DFT results

A (110) film of NbCu2 (about 10 Å thick ({100} on the underlying cubic axes), with Co for the outermost Cu) was studied in hybrid DFT (HSE06), where its vacuum work function equals 4.34 eV.

hexagonal NiCa6As2(10-10) [P-62m] (6.8 Å slab) was studied in DFT-PBEsol, where its vacuum work function equals 2.67 eV.

tetragonal SnLaMg(100) [I4/mmm] (9.1 Å slab) was studied in HISS, where its vacuum work function equals 3.49 eV.

Within HSE03, hexagonal In3CuCa3Si2(10-10) [P-62m] (6.2 Å slab) is found to have a vacuum work function of 3.52 eV.

Within DFT-PBEsol, a (101) slab of tetragonal InTe (indium(II) telluride) [I4/mcm] (10.8 Å slab) is found to have a vacuum work function of 4.27 eV.

Within DFT (r2SCAN), tetragonal NiSrSiN(100) [P4/nmm] (7.5 Å slab) is found to have a vacuum work function of 2.93 eV.

hexagonal BiCuSr(11-20) [P-6m2] (13.6 Å slab) was studied in DFT-PBEsol, where its vacuum work function equals 3.45 eV.

hexagonal Sn5NiY3(10-10) [P-62m] (13.3 Å slab) was studied in r²SCAN+rVV10, where its vacuum work function equals 3.34 eV.

tetragonal MoW2Ta3(110) [P4/mmm] (9.1 Å slab) was studied in DFT-PBEsol, where its vacuum work function equals 4.78 eV.

Within GAM, the (100) surface of CuIn5 [I4/mcm] (10.4 Å film) is found to have a vacuum work function of 3.93 eV.

tetragonal LaCa4Se5(110) [I4/mmm] (8.9 Å slab) was studied in DFT-PBEsol, where its vacuum work function equals 2.59 eV.

Within hybrid DFT (HSE06), cubic Ir3Ru(111) [Pm-3m] (8.8 Å slab) is found to have a vacuum work function of 5.45 eV.

orthorhombic AlScGe(010) [Cmcm] (9.8 Å slab) was studied in hybrid DFT (HSE06), where its vacuum work function equals 2.84 eV.

tetragonal CuMoTi(100) [P4/nmm] (7.8 Å slab) was studied in r²SCAN+D3(BJ), where its vacuum work function equals 3.63 eV.

orthorhombic Ti3Ge(001) [Cmcm] (9.1 Å slab) was studied in DFT (r2SCAN), where its vacuum work function equals 4.21 eV.

Within SCAN+rVV10, the (10-10) surface of Ca3Ag3AsSb2 [P-62m] (6.3 Å film) is found to have a vacuum work function of 3.28 eV.

The (100) surface of CaHf2Ir2 [I4/mmm] (4.4 Å film) was studied in optB86b-vdW, where its vacuum work function equals 3.45 eV.

Within r²SCAN+D3(BJ), tetragonal NbRuO4(100) [P-42_1m] (4.8 Å slab) is found to have a vacuum work function of 5.92 eV.

Within hybrid DFT (HSE06), monoclinic PdTi(010) [P2_1/m] (13.6 Å slab) is found to have a vacuum work function of 4.02 eV.

Within vdW-DF-cx, monoclinic SnZn2Au8(100) [C2/m] (7.1 Å slab) (remark: doubtful) is found to have a vacuum work function of 5.05 eV.

Within DFT (LDA), hexagonal Sr6SiSn2(10-10) [P-62m] (14.9 Å slab) is found to have a vacuum work function of 1.15 eV.

The (10-10) surface of NbMo2 [P-3m1] (11.6 Å film) was studied in DFT (r2SCAN), where its vacuum work function equals 3.91 eV.

Within hybrid DFT (HSE06), trigonal Pd3Mg2Sb(11-20) [P-3m1] (9.1 Å slab) is found to have a vacuum work function of 4.13 eV.

Within BEEF-vdW, the (110) surface of Hf2CuGe [P21/m] (9.0 Å film) is found to have a vacuum work function of 4.89 eV.

hexagonal Ru3Cr(11-20) [P-6m2] (8.0 Å slab) was studied in OFR2, where its vacuum work function equals 4.35 eV.

orthorhombic Au3YCa2(010) [Cmmm] (15.2 Å slab) was studied in DFT (r2SCAN), where its vacuum work function equals 2.91 eV.

orthorhombic Co3Mo(100) [Pmmn] (6.0 Å slab) was studied in optB88-vdW, where its vacuum work function equals 4.88 eV.

Within HISS, trigonal Ni7Ti5(10-10) [P-3m1] (8.2 Å slab) is found to have a vacuum work function of 4.01 eV.

Within BEEF-vdW, tetragonal Sc5As4Se(110) [I4/m] (18.1 Å slab) is found to have a vacuum work function of 4.01 eV.

Within DFT-PBEsol, tetragonal Al3ZnNi4(110) [P4/mmm] (6.1 Å slab) is found to have a vacuum work function of 4.83 eV.

Within PBEsol+SOC, rock salt cerium monoantimonide(001) (15.7 Å slab) (remark: doubtful) is found to have a vacuum work function of 3.61 eV.

Within DFT-PBEsol, monoclinic Mo7V5(100) [C2/m] (6.5 Å slab) is found to have a vacuum work function of 4.80 eV.